{"compound": "lead magnesium telluride PbMg15Te16", "space_group": "P-4m2", "method": "r²SCAN", "volume [Å³ per atom]": 34.6}
{"compound": "TcAl", "space_group": "Pm-3m", "system": "no spin", "method": "r²SCAN", "density [g/cm³]": 7.45, "cohesive energy [eV/atom]": 5.20, "states at Fermi level [per eV per atom]": 1.124}
{"compound": "Er2Pt9Ga3 intermetallic", "space_group": "C2/c", "method": "r²SCAN", "density [g/cm³]": 16.50, "energy above competing phases [meV/atom]": 9, "states at Fermi level [per eV per atom]": 0.35}
{"compound": "titanium tantalum nitride TiTaN2", "space_group": "R-3m", "method": "r²SCAN", "density [g/cm³]": 10.58, "cohesive energy [eV/atom]": 7.05, "states at Fermi level [per eV per atom]": 0.41}
{"compound": "magnesium aluminum selenide MgAl2Se4", "space_group": "R-3m", "method": "r2SCAN+rVV10", "formation energy [eV per atom]": -1.13}
{"compound": "CdTe", "space_group": "P42/mnm", "method": "HSE", "theoretical band gap [eV]": 1.69, "expt.": "CdTe (F-43m): band gap 1.45 eV (bulk)"}
{"compound": "Zr7Sn15TcSbO48", "space_group": "P1", "method": "r²SCAN", "magnetic moment [μB per atom]": 0.06}
{"compound": "Bi16Se3", "space_group": "R-3m", "method": "r2SCAN+D4", "density [g/cm³]": 9.09, "energy above competing phases [meV/atom]": 13, "states at Fermi level [per eV per atom]": 0.14}
{"compound": "monoclinic CaC2-II", "method": "r²SCAN", "magnetic moment [μB per atom]": 0.00}
{"compound": "ordered Ge0.625Si0.375", "space_group": "P-43m", "method": "r2SCANh", "magnetic moment [μB per atom]": 0.00}
{"compound": "lead protactinium oxide PbPa2O6", "space_group": "P-31m", "method": "r2SCAN+rVV10", "shear modulus [GPa]": 36, "Young's modulus [GPa]": 95}
{"compound": "mercury beryllium telluride HgBeTe2", "space_group": "I-42d", "method": "HSE06 with spin-orbit coupling", "theoretical band gap [eV]": 1.59}